First-principles data

DD-r²SCAN gives a Se–Cl defect pair (Se_Si–Cl_i) in elemental silicon (net magnetization 0 μB (q = +1), 1 μB (q = 0)) (remark: it has rearranged away from the named sites; such values missed their lab check) a relaxation energy (charge +1, from the geometry of charge 0) of 0.02 eV, a Huang Rhys factor (charge +1, from the geometry of charge 0) of 0.75, an effective phonon energy (charge +1, along the +1/0 configuration coordinate) of 28 meV, a relaxation energy (charge 0, from the geometry of charge +1) of 0.02 eV, a Huang Rhys factor (charge 0, from the geometry of charge +1) of 0.70 and an effective phonon energy (charge 0, along the +1/0 configuration coordinate) of 26 meV.

DFT-HSE06 predicts that a Ge–S defect pair (Ge_Si–S_C) in 4H-carborundum (at h-C and h-Si lattice sites, total magnetization 0 μB for q = +2 and 1 μB for q = +1) (remark: the pair isn't bound at some charges; such values missed their lab check) has a relaxation energy (charge +2, from the geometry of charge +1) of 0.61 eV, a Huang Rhys factor (charge +2, from the geometry of charge +1) of 11, an effective phonon energy (charge +2, along the +2/+1 configuration coordinate) of 52 meV, an effective phonon energy (charge +1, along the +2/+1 configuration coordinate) of 38 meV and an emission width at 0 K (hole capture at charge +1) of 0.49 eV.

DFT-HSE06 gives a Bi–P defect pair (Bi_Ge–P_Ge) in germanium (net magnetization 0 μB (q = +2), 1 μB (q = +1)) (remark: one charge is never the lowest (negative U); the pair isn't bound at some charges; from an extrapolated curve; such values missed their lab check) a relaxation energy (charge +1, from the geometry of charge +2) of 0.13 eV and a Huang Rhys factor (charge +1, from the geometry of charge +2) of 12.

DFT-r2SCAN predicts that N substituting for O in hafnium zirconate [#7] (O site, CN = 2 Hf + 1 Zr, ⟨d⟩ = 2.11 Å, M = 1 μB (q = 0) and 0 μB (q = -1), metastable geometry for q = -1) (remark: one charge is never the lowest (negative U); such values missed their lab check) has a relaxation energy (charge 0, from the geometry of charge -1) of 1.09 eV, a Huang Rhys factor (charge 0, from the geometry of charge -1) of 30, an effective phonon energy (charge 0, along the 0/-1 configuration coordinate) of 31 meV, a relaxation energy (charge -1, from the geometry of charge 0) of 1.14 eV, a Huang Rhys factor (charge -1, from the geometry of charge 0) of 30 and an effective phonon energy (charge -1, along the 0/-1 configuration coordinate) of 33 meV.

DD-r²SCAN gives a vacancy–H defect pair (V_O–H_i) in alpha-quartz silicon(IV) oxide [#154] (net magnetization 0 μB (q = +3), 1 μB (q = +2)) (remark: one charge is never the lowest (negative U); the pair isn't bound at some charges; an unsure charge correction; such values missed their lab check) a relaxation energy (charge +3, from the geometry of charge +2) of 2.20 eV, a Huang Rhys factor (charge +3, from the geometry of charge +2) of 61, an effective phonon energy (charge +3, along the +3/+2 configuration coordinate) of 32 meV, a relaxation energy (charge +2, from the geometry of charge +3) of 2.65 eV, a Huang Rhys factor (charge +2, from the geometry of charge +3) of 58 and an effective phonon energy (charge +2, along the +3/+2 configuration coordinate) of 42 meV.

DD-r²SCAN predicts that Tc substituting for Zr in monoclinic zirconium(IV) oxide (net magnetization 1 μB (q = +2), 2 μB (q = +1)) (remark: such values missed their lab check) has a relaxation energy (charge +2, from the geometry of charge +1) of 0.96 eV, a Huang Rhys factor (charge +2, from the geometry of charge +1) of 21, an effective phonon energy (charge +2, along the +2/+1 configuration coordinate) of 38 meV, a relaxation energy (charge +1, from the geometry of charge +2) of 1.04 eV, a Huang Rhys factor (charge +1, from the geometry of charge +2) of 24 and an effective phonon energy (charge +1, along the +2/+1 configuration coordinate) of 37 meV.

DFT-HSE06 predicts that a Sn–Ta defect pair (Sn_Hf–Ta_Hf) in monoclinic hafnium(IV) oxide (net magnetization 1 μB (q = -2), 2 μB (q = -3)) (remark: the pair isn't bound at some charges; such values missed their lab check) has a relaxation energy (charge -2, from the geometry of charge -3) of 0.82 eV, a Huang Rhys factor (charge -2, from the geometry of charge -3) of 17, an effective phonon energy (charge -2, along the -2/-3 configuration coordinate) of 39 meV, a relaxation energy (charge -3, from the geometry of charge -2) of 0.73 eV, a Huang Rhys factor (charge -3, from the geometry of charge -2) of 16 and an effective phonon energy (charge -3, along the -2/-3 configuration coordinate) of 37 meV.

DD-r²SCAN gives an oxygen divacancy (V_O–V_O) in corundum (aluminum(III) oxide) (net magnetization 1 μB (q = -1), 0 μB (q = -2)) (remark: such values missed their lab check) a relaxation energy (charge -1, from the geometry of charge -2) of 1.22 eV, a Huang Rhys factor (charge -1, from the geometry of charge -2) of 25, an effective phonon energy (charge -1, along the -1/-2 configuration coordinate) of 39 meV, a relaxation energy (charge -2, from the geometry of charge -1) of 1.23 eV, a Huang Rhys factor (charge -2, from the geometry of charge -1) of 24 and an effective phonon energy (charge -2, along the -1/-2 configuration coordinate) of 41 meV.